{"compound": "TaNbSe8", "space_group": "P422", "method": "DFT-PBE", "a [Å]": 5.992, "c lattice constant [Å]": 6.478, "D_calc [g/cm3]": 6.465, "nearest-neighbor distance averaged over all atoms [Å]": 2.599, "shortest bond length from Se to its first coordination sphere [Å]": 2.575, "first-shell Se bond distance (max.) [Å]": 2.694}
{"compound": "In2Ga3P5", "space_group": "R3m", "system": "at 2 GPa", "method": "DFT-PBEsol", "a [Å]": 3.933, "c lattice constant [Å]": 48.46, "D_calc [g/cm3]": 4.557, "nearest-neighbor distance averaged over all atoms [Å]": 2.381, "shortest bond length from In to its first coordination sphere [Å]": 2.467, "first-shell In bond distance (max.) [Å]": 2.518}
{"compound": "Eu₂Ni₅Cu₅", "space_group": "Pmmm, no. 47", "method": "PBE+U", "a [Å]": 3.990, "lattice parameter b [Å]": 5.075, "c lattice constant [Å]": 8.842}
{"compound": "PbCdHgSn₂S₅", "space_group": "I4mm, no. 107", "method": "DFT-PBE", "a [Å]": 4.072, "c lattice constant [Å]": 29.12, "D_calc [g/cm3]": 6.314, "nearest-neighbor distance averaged over all atoms [Å]": 2.729}
{"compound": "Sc2AlInN4", "space_group": "Imma", "system": "at 3 GPa", "method": "DFT-PBEsol", "a [Å]": 6.270, "lattice parameter b [Å]": 8.770, "c lattice constant [Å]": 6.244, "D_calc [g/cm3]": 5.566, "nearest-neighbor distance averaged over all atoms [Å]": 2.159, "shortest bond length from N to its first coordination sphere [Å]": 2.117}
{"compound": "3C-AlN", "system": "+1.5% uniaxial deformation along [111]", "method": "DFT-PBE", "a [Å]": 4.419, "D_calc [g/cm3]": 3.156, "nearest-neighbor distance averaged over all atoms [Å]": 1.910, "shortest bond length from Al to its first coordination sphere [Å]": 1.910, "first-shell Al bond distance (max.) [Å]": 1.924, "average transverse strain [%]": -0.202, "measured": "unstrained AlN (P63mc): density 3.3 g/cm³ (ceramic, AlN > 97%); unstrained AlN (zincblende, F-43m): a = 4.38 Å"}
{"compound": "Cd2Zn6S7Se", "space_group": "P3m1", "method": "DFT-PBEsol", "a [Å]": 3.876, "c lattice constant [Å]": 25.62, "D_calc [g/cm3]": 4.585, "nearest-neighbor distance averaged over all atoms [Å]": 2.351, "shortest bond length from S to its first coordination sphere [Å]": 2.306, "first-shell S bond distance (max.) [Å]": 2.491}
{"compound": "FeCo₉", "space_group": "P6̄m2, no. 187", "method": "DFT-PBE", "a [Å]": 2.490, "c lattice constant [Å]": 20.29, "D_calc [g/cm3]": 8.939, "nearest-neighbor distance averaged over all atoms [Å]": 2.470, "shortest bond length from Co to its first coordination sphere [Å]": 2.464, "first-shell Co bond distance (max.) [Å]": 2.549}
{"compound": "TaPtGe", "space_group": "P4/nmm, no. 129", "system": "under 2 GPa", "method": "DFT-r2SCAN", "a [Å]": 3.900, "c lattice constant [Å]": 6.633, "D_calc [g/cm3]": 14.77, "nearest-neighbor distance averaged over all atoms [Å]": 2.604, "shortest bond length from Ta to its first coordination sphere [Å]": 2.758, "first-shell Ta bond distance (max.) [Å]": 2.869}
{"compound": "CuGaCl₂Br₂", "space_group": "Cm, no. 8", "method": "PBE+D3(BJ)", "a [Å]": 12.13, "lattice parameter b [Å]": 3.661, "c lattice constant [Å]": 6.342, "D_calc [g/cm3]": 4.376, "nearest-neighbor distance averaged over all atoms [Å]": 2.411, "β (conventional cell) [degrees]": 101.3}
{"compound": "TaTi₄C₅", "space_group": "R3̄m, no. 166", "method": "DFT-r2SCAN", "a [Å]": 3.089, "c lattice constant [Å]": 37.72, "D_calc [g/cm3]": 6.912, "nearest-neighbor distance averaged over all atoms [Å]": 2.174, "shortest bond length from Ti to its first coordination sphere [Å]": 2.158, "first-shell Ti bond distance (max.) [Å]": 2.199}
{"compound": "PdTe₂", "space_group": "P3̄m1, no. 164", "system": "under 6 GPa", "method": "DFT-PBEsol", "a [Å]": 3.966, "c lattice constant [Å]": 4.905, "D_calc [g/cm3]": 8.988, "nearest-neighbor distance averaged over all atoms [Å]": 2.662, "shortest bond length from Pd to its first coordination sphere [Å]": 2.662, "first-shell Pd bond distance (max.) [Å]": 2.662, "measured": "PdTe2 (CdI2 type, P-3m1) at ambient pressure: density 8.29 g/cm³ (polycrystal); PdTe2 (merenskyite, P-3m1) at ambient pressure: a = 4.037, c = 5.132 Å"}
{"compound": "tetragonal rutile SnO₂", "system": "(001) in-plane biaxial strain of +2%", "method": "DFT-PBE", "a [Å]": 4.928, "c lattice constant [Å]": 3.202, "D_calc [g/cm3]": 6.435, "nearest-neighbor distance averaged over all atoms [Å]": 2.091, "shortest bond length from O to its first coordination sphere [Å]": 2.091, "first-shell O bond distance (max.) [Å]": 2.140, "measured": "unstrained SnO2 (cassiterite, P42/mnm): a = 4.738, c = 3.187 Å; unstrained SnO2 (rutile, P42/mnm): density 6.994 g/cm³"}
{"compound": "GeSi₂N₄", "space_group": "Imma, no. 74", "method": "DFT-PBE", "a [Å]": 5.623, "lattice parameter b [Å]": 5.642, "c lattice constant [Å]": 7.966, "D_calc [g/cm3]": 4.858, "nearest-neighbor distance averaged over all atoms [Å]": 1.838, "shortest bond length from N to its first coordination sphere [Å]": 1.787}
{"compound": "InGa₄As₅", "space_group": "Imm2, no. 44", "system": "(001) in-plane biaxial strain of +2%", "method": "DFT-PBE", "a [Å]": 4.208, "lattice parameter b [Å]": 21.06, "c lattice constant [Å]": 5.730, "D_calc [g/cm3]": 5.025, "nearest-neighbor distance averaged over all atoms [Å]": 2.524, "shortest bond length from In to its first coordination sphere [Å]": 2.643}
{"compound": "YScAl₄N₆", "space_group": "Cm, no. 8", "method": "DFT-r2SCAN", "a [Å]": 15.67, "lattice parameter b [Å]": 3.014, "c lattice constant [Å]": 5.403, "D_calc [g/cm3]": 4.481, "nearest-neighbor distance averaged over all atoms [Å]": 2.048, "β (conventional cell) [degrees]": 108.9}